Simulation summary

At the PBE+D3(BJ) level, Se-site Sb in a sheet of Al2SeS (substituted fraction x = 1/9) shows a largest atomic spin magnetic moment of 0.209 Bohr magnetons.